At the PBE+D3(BJ) level, ordered W$_{0.5}$Mo$_{0.5}$S$_{1.5}$Se$_{0.5}$ [P3m1, No. 156] (-4.5% isotropic strain within the (0001) plane) shows a lowest Γ-point phonon frequency excluding acoustic modes (imaginary reported as negative) of 35.95 cm-1, a mean electronic dielectric constant ε$_{∞}$ of 12.91 and a mean long-wavelength refractive index of 3.592. At the GGA-PBEsol level, PbGeC$_{2}$ [P-4m2, No. 115] (uniaxially strained by +2% along [110]) shows a lowest Γ-point phonon frequency excluding acoustic modes (imaginary reported as negative) of 134.5 cm-1. At the GGA-PBEsol level, NbP [I41md] (at 2.5 GPa) shows a lowest Γ-point phonon frequency excluding acoustic modes (imaginary reported as negative) of 184.0 cm-1. According to MACE-MPA-0+D3(BJ) (machine-learned potential), YScAl$_{2}$O$_{6}$ [I-42m, No. 121] has a lowest Γ-point phonon frequency excluding acoustic modes (imaginary reported as negative) of -248.3 cm-1. According to Tersoff (force field), zinc(II) oxide (ZnO) [P4$_{2}$/mnm, No. 136] (at 3 GPa) has a lowest Γ-point phonon frequency excluding acoustic modes (imaginary reported as negative) of -294.3 cm-1. At the GGA-PBE level, LiNiSn$_{2}$ [P-3m1, No. 164] shows a lowest Γ-point phonon frequency excluding acoustic modes (imaginary reported as negative) of 114.8 cm-1. According to GGA-PBEsol, TaMoCo$_{2}$ [Cmmm, No. 65] (shear strain of +2.4% between the [001] and [100] directions) has a lowest Γ-point phonon frequency excluding acoustic modes (imaginary reported as negative) of 64.94 cm-1. According to MACE-MPA-0 (machine-learned potential), PbSrZr$_{2}$O$_{6}$ [Fm-3m, No. 225] has a lowest Γ-point phonon frequency excluding acoustic modes (imaginary reported as negative) of -175.6 cm-1. According to MACE-MPA-0 (machine-learned potential), Ni$_{3}$Ag$_{2}$Cu$_{3}$Pd$_{4}$ [P3m1, No. 156] has a lowest Γ-point phonon frequency excluding acoustic modes (imaginary reported as negative) of 44.13 cm-1. According to GFN1-xTB (tight binding), ordered Ge$_{0.5}$Si$_{2}$Sn$_{0.5}$C$_{2}$ [P3m1, No. 156] has a lowest Γ-point phonon frequency excluding acoustic modes (imaginary reported as negative) of 62.49 cm-1. According to PET-OMAD-S+D3(BJ) (machine-learned potential), PbCdI4 [P3m1] (+3.6% biaxial strain in the (0001) plane, other dimensions held) has a lowest Γ-point phonon frequency excluding acoustic modes (imaginary reported as negative) of 16.04 cm-1. At the r²SCAN level, NaBi [P4/mmm, No. 123] (at 1.5 GPa) shows a lowest Γ-point phonon frequency excluding acoustic modes (imaginary reported as negative) of 116.7 cm-1. According to PBE+D3(BJ), selenium disulfide (SeS$_{2}$) [C2, No. 5] (-2% isotropic strain within the (010) plane) has a lowest Γ-point phonon frequency excluding acoustic modes (imaginary reported as negative) of 72.93 cm-1 and a mean electronic dielectric constant ε$_{∞}$ of 8.786. According to EAM (force field), W2PtNi [Pmmm] (+1% biaxial strain in the (001) plane) has a lowest Γ-point phonon frequency excluding acoustic modes (imaginary reported as negative) of 26.22 cm-1. At the PBE+D3(BJ) level, KPb$_{2}$PCl$_{2}$ [P-6m2, No. 187] (at 8 GPa) shows a lowest Γ-point phonon frequency excluding acoustic modes (imaginary reported as negative) of 58.79 cm-1. According to GGA-PBEsol, CuPt-ordered GaP$_{0.5}$As$_{0.5}$ [R3m, No. 160] (+1% isotropic strain within the (0001) plane) has a lowest Γ-point phonon frequency excluding acoustic modes (imaginary reported as negative) of 67.17 cm-1. According to PET-OMAD-S (machine-learned potential), Al4P2BiSb [Pmm2] has a lowest Γ-point phonon frequency excluding acoustic modes (imaginary reported as negative) of 50.81 cm-1. According to rigid-ion Morse (force field), Zn4GeSiO8 [I-4] has a lowest Γ-point phonon frequency excluding acoustic modes (imaginary reported as negative) of 108.7 cm-1. According to LDA, cubic zirconium oxide [Fm-3m, No. 225] (at 16 GPa) has a lowest Γ-point phonon frequency excluding acoustic modes (imaginary reported as negative) of 325.6 cm-1. At the GGA-PBEsol level, D022-TiGa$_{3}$ [I4/mmm, No. 139] shows a lowest Γ-point phonon frequency excluding acoustic modes (imaginary reported as negative) of 125.1 cm-1. According to PET-OMat-S+D3(BJ) (machine-learned potential), ordered W$_{0.5}$Mo$_{0.5}$SSe [P-6m2, No. 187] (-1.5% isotropic strain within the (0001) plane) has a lowest Γ-point phonon frequency excluding acoustic modes (imaginary reported as negative) of 27.51 cm-1. At the MACE-MPA-0 (machine-learned potential) level, B$_{2}$NP [P3m1, No. 156] (uniaxially strained by +0.5% along [1-100]) shows a lowest Γ-point phonon frequency excluding acoustic modes (imaginary reported as negative) of 269.1 cm-1. At the GGA-PBEsol level, ordered Ge$_{0.25}$Si$_{0.75}$ [Imm2, No. 44] (+1.5% isotropic strain within the (010) plane) shows a lowest Γ-point phonon frequency excluding acoustic modes (imaginary reported as negative) of 71.77 cm-1. At the GGA-PBE level, AlB2-type TaB2 [P6/mmm] (+0.75% biaxial strain in the (0001) plane) shows a lowest Γ-point phonon frequency excluding acoustic modes (imaginary reported as negative) of 393.3 cm-1.